Computed values

HSE gives the calcium-carbon pair (CaAl–CN) in 2H-aluminum nitride (charge +1, spin 1/2, about Cs symmetry, nucleus: N with 4 Al at 1.85 to 1.90 Å, 2.82 Å from the atom with the most spin, mean of 2 alike) (remark: this charge is never the stable one) a principal component of A(¹⁴N) with the smallest absolute value of -0.02 MHz, a nitrogen-14 hyperfine interaction tensor eigenvalue with the middle absolute value of -0.04 MHz, an A(¹⁴N) principal value (largest in magnitude) of 10.3 MHz and a part of the ¹⁴N hyperfine constant a_iso due to core-electron spin polarization of -3.29 MHz.

r²SCAN + transition-state theory with a kT/h prefactor predicts that a Si dangling bond (backed by three Si, a model of the Pb1 centre) near the interface of (001) silicon with a SiO2 overlayer (0.6 Å into the Si from interface 2, total charge 0, reaction: Si-H + H2S → Si-SH + H2) (remark: one path at one site in one model; the reactants have a lower arrangement; not checked against measurements) has a log₁₀ of the forward reaction rate (s⁻¹) including zero-point energy at 125 °C of -3.4 and a log₁₀ of the forward reaction rate (s⁻¹) including zero-point energy at 400 °C of 3.5.

LAK on r²SCAN geometries gives InAs (F-43m) with Sn on 3.12% of the As sites (5.6×10²⁰ cm⁻³) (periodic array of neutral dopants, at the undoped r2SCAN+rVV10 lattice, no spin-orbit coupling) (remark: the same calculation in HSE06 missed its lab check; the mass is rough, as the band is strongly mixed) a m*_opt (holes) of 0.489 m_e and a bare plasma frequency ω_p of 1.25 eV.

G0W0@ωB97X-D3(BJ)//ωB97X-D3(BJ) gives gaseous SeH(iPr) (name: hydrido(isopropyl)selenium) a binding energy of occupied level 7 counted down from the HOMO, degenerate levels counted once of 14.7 eV, a binding energy of occupied level 8 counted down from the HOMO, degenerate levels counted once of 15.4 eV, a binding energy of occupied level 9 counted down from the HOMO, degenerate levels counted once of 16.1 eV and a binding energy of occupied level 10 counted down from the HOMO, degenerate levels counted once of 19.2 eV.

LAK on r²SCAN geometries gives an O atom (bonded to 4 Zn at 1.97 to 2.08 Å) in a-In-Zn-O (cation ratio In:Zn = 1:3) (pristine structure from quench run 6) (remark: such values missed their lab check; a learned potential made the glass) a C_Q(¹⁷O) of -2.33 MHz.

G0W0@ωB97X-D3(BJ)//ωB97X-D3(BJ) gives gaseous CrO2(NH2)2 (name: diamidodioxochromium) (remark: not checked against measurements; a structure keeps a stray imaginary mode) a binding energy of occupied level 7 counted down from the HOMO, degenerate levels counted once of 14.1 eV, a binding energy of occupied level 8 counted down from the HOMO, degenerate levels counted once of 14.5 eV, a binding energy of occupied level 9 counted down from the HOMO, degenerate levels counted once of 14.8 eV, a binding energy of occupied level 10 counted down from the HOMO, degenerate levels counted once of 17.2 eV, a binding energy of occupied level 11 counted down from the HOMO, degenerate levels counted once of 26.6 eV and a binding energy of occupied level 12 counted down from the HOMO, degenerate levels counted once of 28.5 eV.

harmonic transition-state theory on optB88-vdW//rev-vdW-DF2 gives HCHO(ads) → CH2(ads) + O(ads) on Ru(0001) with 1.3 nm⁻² of preadsorbed 2,3-dimethylbutadiene (1.59 nm² cell, dmbd: 2,3-dimethylbutadiene) (remark: the same calculation in rev-vdW-DF2 missed its lab check on clean surfaces' barriers; any barrier to entering the layer is left out) a log10 of the reactive sticking coefficient at 300 °C, neglecting site blocking by the layer of 0.0.

GGA-PBEsol predicts that diffusion of the pair of substitutional Si and a vacancy on Al sites along the (211) twin boundary in θ-CuAl2 (remark: not checked against measurements) has a defect segregation energy with respect to bulk CuAl2 (negative = bound) of -0.59 eV.

transition-state theory with Eckart tunneling on r²SCAN-D4//ωB97X-D3(BJ) predicts that the gas-phase reaction MoH2Cp2 + Si(NH2)4 → MoH2(NH2)Cp + Si(NH2)3(cyclo[CHCHCHCHCH]) (second reactant: a molecular model of an amino group; surface modeled: silicon nitride) (remark: not checked against measurements; another of the model's groups binds in the highest saddle, which may lie too low; a lower saddle may exist) has a decadic logarithm of the reaction rate constant in cm³ per molecule per second at 100 °C in the high-pressure limit of -48.8, a decadic logarithm of the reaction rate constant in cm³ per molecule per second at 200 °C in the high-pressure limit of -41.9, a decadic logarithm of the reaction rate constant in cm³ per molecule per second at 300 °C in the high-pressure limit of -37.3 and a decadic logarithm of the reaction rate constant in cm³ per molecule per second at 400 °C in the high-pressure limit of -34.1.

RPBE//r²SCAN+rVV10 gives the etch step (*O)SiF3 + HF(g) + H2O(g) → *OH + H2O(g) + SiF4(g) (HF breaking the last Si-O back bond, with H2O as the proton's relay; once the site has reacted with 2 HF) on amorphous SiO2 with 4.1 F per nm² (at the Si that starts bonded to F at 1.56, F at 1.57, F at 1.57 and O at 1.60 Å, whose 1.60 Å bond breaks, 1.45 nm² cell) (remark: not checked against measurements; one patch of a glass that a learned potential made; one site of one small amorphous model; the surface is metastable, as it has a lower form) an energy of co-adsorption of both molecules prior to reaction (exothermic negative) of -0.56 eV, an overall reaction energy (isolated reactants to isolated products) of -0.66 eV, a reaction energy from separated reactants to adsorbed products of -0.09 eV and an energy change on desorption of both gaseous product molecules of -0.57 eV.

r²SCAN molecular dynamics gives one impact of a neutral 15 eV Ar atom on Si(100)-(2×1), with one H on each dimer atom (incident along the normal, aimed at a point 0.1 Å from the middle of the widest gap between the top atoms, on a line that passes 1.91 Å from Si 1.2 Å below the top and 0.15 Å from Si 2.5 Å below the top, slab at 0 K, depths below the host's highest atom, negative above it) (remark: one trajectory, not a mean) a potential energy gained by the system at time 1.3 fs of -0.02 eV, a potential energy gained by the system at time 8.9 fs of 0.03 eV, a potential energy gained by the system at time 16.6 fs of 0.17 eV, a potential energy gained by the system at time 24.3 fs of 0.74 eV, a potential energy gained by the system at time 32.3 fs of 2.65 eV and a potential energy gained by the system at time 41.5 fs of 6.95 eV.

r²SCAN+rVV10 predicts that a single Hf adatom at a type-A step edge (square microfacet) of Cu(111) (remark: this method missed its lab check on metal adatoms; one such structure, met by chance) has an E_ads (free-atom reference) after it has entered or rearranged the surface of -6.116 eV.

transition-state theory with Eckart tunneling on CCSD(T)//ωB97X-D3(BJ) predicts that the gas-phase oxidative addition of Si2H6 to IrCl3 to form Ir(SiH3)2Cl3 (remark: the same calculation in ωB97M-V missed its lab check on rates; in ωB97M-V at 300 °C it's limited by collisions, so only an upper bound; needs a change of spin, so may be far slower; overstated, as the saddle lies below the reactants; may be far slower at low pressure; strong spin-orbit coupling is left out; its basis overbinds saddles with such heavy atoms, so the barrier is probably too low) has a triplet-channel log₁₀[k_∞(100 °C)/(cm³ molecule⁻¹ s⁻¹)] of -9.5, a triplet-channel log₁₀[k_∞(200 °C)/(cm³ molecule⁻¹ s⁻¹)] of -9.5, a triplet-channel log₁₀[k_∞(300 °C)/(cm³ molecule⁻¹ s⁻¹)] of -9.4 and a triplet-channel log₁₀[k_∞(400 °C)/(cm³ molecule⁻¹ s⁻¹)] of -9.4.

HSE predicts that a rhodium substitutional on cerium (RhCe) in ceria (CeO2) has a ZPL for capture of a valence-band hole (initial charge state -1) of 1.90 eV, a d_FC (hole capture, initial charge state -1) of 0.56 eV, a mean phonon energy of the q → q + 1 hole-capture transition with q = -1 of 60 meV, a lower limit on the Huang–Rhys factor for hole capture by a center of charge -1 of 9.3, a classical hole capture barrier (q = -1) of 0.81 eV and a PL peak position for radiative hole capture by the -1 charge state of 1.34 eV.

DD-RSH-CAM gives a chlorine substitutional on sulfur (ClS) in triclinic Ge4S3Se (P-1) (ordered compound, not a random alloy, Wyckoff site 2i, 3 × Ge at d_avg = 2.44 Å) (remark: this method missed its lab check) a maximum stable charge state, q_max of 1 e and a minimum stable charge state of -1 e.

HSE predicts that V_O near the interfaces of a Hf0.5Zr0.5O2/SiO2 bilayer on Si(001) (2.1 Å into the amorphous SiO2 from interface 2, the first interface of SiO2 with Hf0.5Zr0.5O2, at a site bonded to 2 Si) (remark: one site in one model) has a total spin magnetization in charge state +2 of 0.00 μ_B and a d_min(Si–Si) across the vacancy, q = +2 of 4.66 Å.

harmonic transition-state theory on RPBE//rev-vdW-DF2 gives the reaction NiCp(NO)* → Ni(Cp)* + NO* on Ni-terminated δ-Ni2Si(100) (axes b < a < c) (remark: an adsorbate's ring lies on the surface, and has nearly left its metal) a log10(k_1/s⁻¹), forward step, T = 200 °C of 9.4, a log10(k_1/s⁻¹), forward step, T = 300 °C of 10.2 and a log10(k_1/s⁻¹), forward step, T = 400 °C of 10.8.

binary-encounter-Bethe (BEB) theory on Hartree-Fock orbitals with an ωB97M-V threshold predicts that gaseous Ge(CH2SiMe3)Cl3 (name: trichloro(trimethylsilylmethyl)germane) (remark: this method missed its lab check) has a peak value of the total electron ionisation cross-section Q_ion of 25.5 Å².

transition-state theory on RPBE with PBEsol's prefactor predicts that a single Zr adatom at a type-A step edge (square microfacet) of Hf(0001) (remark: the same calculation in r2SCAN+rVV10 missed its lab check on barriers; the slab's magnetism may be an artefact; the prefactor is assumed, and may be tenfold off) has a step-edge exchange rate per path for adatom descent at 25 °C of 16 s⁻¹, a step-edge exchange rate per path for adatom descent at 100 °C of 2900 s⁻¹, a step-edge exchange rate per path for adatom descent at 250 °C of 1.1e+06 s⁻¹ and a step-edge exchange rate per path for adatom descent at 400 °C of 3.1e+07 s⁻¹.

HSE gives a manganese substitutional on boron (MnB) in cubic boron nitride (atoms exchanged with reservoirs of the pure elements) (remark: a hybrid suits this metal reservoir poorly; not checked against measurements) a formation energy for E_F in the middle of the band gap of 6.59 eV, a ground-state defect charge for E_F − E_V = E_g/2 of -1 e, a formation energy E_f of the defect with charge +2 for a Fermi level at the top of the valence band of 4.52 eV, a formation energy E_f of the defect with charge +1 for a Fermi level at the top of the valence band of 4.85 eV, a formation energy E_f of the defect with charge 0 for a Fermi level at the top of the valence band of 6.60 eV and a formation energy E_f of the defect with charge -1 for a Fermi level at the top of the valence band of 9.48 eV.

ωB97M-V/SMD//B3LYP-D4 with 12 explicit outer waters plus a DLPNO-CCSD(T) correction found without them predicts that the ionization of [Pd(C2O4)(H2O)2] in water to its conjugate base [Pd(C2O4)(OH)(H2O)]⁻ and H⁺ (ligand, in any protonation state: oxalate) (remark: the same calculation in ωB97M-V/SMD missed its lab check; the method's mean absolute error on like measurements is 1.9 log units) has a pKa (25 °C) of 8.9.

HSE gives the vacancy-boron pair (VMg–BMg) in B1 magnesium oxide (charge 0, spin 1/2, about Cs symmetry, nucleus: Mg with 6 O at 2.03 to 2.14 Å, 2.14 Å from the atom with the most spin, mean of 2 alike, the higher in isotropic coupling's size of 2 such) (remark: HSE06, which gave the structure, may spread the hole too far) a C_Q(²⁵Mg) of 3.68 MHz, an asymmetry parameter η of 0.74, a Voronoi spin population of the atom of -0.006 electrons, a s-orbital spin population in the atom's PAW sphere of -0.001 electrons, a p-orbital spin population in the atom's PAW sphere of -0.001 electrons and a d contribution to the site's PAW-sphere spin magnetisation of -0.001 electrons.

HSE06+D3(BJ) gives tungsten on the hafnium site near the a-HfO2/1L-WS2 interface (2.8 Å from interface 1 in a-HfO2, coordinated by 6 O) (remark: one site in one model; not converged with the cell's size; this method missed its lab check) an ε_vert(+1 → +2) − E_VBM(monolayer WS2) of 0.83 eV, an E_relax after vertical transition (+1 → +2) of 1.13 eV and an offset ΔQ of the potential energy minima in the configuration coordinate diagram, +2/+1 of 3.6 amu^½ Å.

HSE06 on r²SCAN geometries predicts that an In atom (with a share of the trapped electrons; neighbours O at 2.15, 2.16, 2.35 and 2.35 Å; nearest metal Zn at 2.96 Å; 1.63 Å from the defect) at an O vacancy with one H 3.8 Å away (charge -1; as H on metal; the missing O was bonded to 1 Ga and 2 Zn; the metals nearest to the vacant site are In at 1.6 Å, In at 1.8 Å, Zn at 1.9 Å, Zn at 3.5 Å and In at 3.6 Å) in amorphous oxide with a metal composition of In:Ga:Zn = 5:1:3 (remark: such values missed their lab check, which had only other elements; a learned potential made the glass; it may ionize in a larger cell; metals trap two of the electrons, and in HSE06 such forms are almost never as stable as charge +1) has a ¹¹⁵In quadrupole coupling C_Q (eQV_zz/h) of 166 MHz and an electric field gradient asymmetry parameter of 0.40.